First-principles data

TiGeSe (P4/nmm) (+0.5% uniaxial strain along [100]) was studied in CHGNet 0.3.0 (machine-learned potential), where its average volume per atom equals 17.3 Å^3/atom.
Within hybrid DFT (HSE06), SrMnP (P4/nmm) (under 4.5 GPa) (remark: doubtful: the cell isn't fully relaxed) is found to have a DOS within ~0.2 eV of E_F of 0.391 states/eV per atom, a near-E_F spin polarization of -38.39 % and a largest local spin magnetic moment μ_spin of 3.732 μ_B.
TlSe-type InGaSe2 (I4/mcm) (+0.8% uniaxial strain along [110]) was studied in BEEF-vdW, where its computed smallest direct gap equals 0.181 eV.
La2FeIr4Sn3 (P-4m2) (at the lattice parameters of La2FeIr4Ge3) was studied in DFT (r2SCAN), where its S-wave velocity of the polycrystalline material equals 1.918 km s⁻¹ and its Θ_D (elastic) equals 244.7 K.
Ta2MoSe4Te2 (P-6m2) was studied in DFT (r2SCAN), where its computed band gap equals 0.00 eV.
NbMoPtNi (Pmmm) was studied in WC, where its computed band gap equals 0.00 eV.
Within vdW-DF3-opt2, Pt2AgAuGa4 (Pm) is found to have a computed band gap of 0.00 eV.
ordered YSc0.5In0.5N2 (C2) was studied in PET-OMat-S (machine-learned potential), where its compression modulus equals 161 GPa.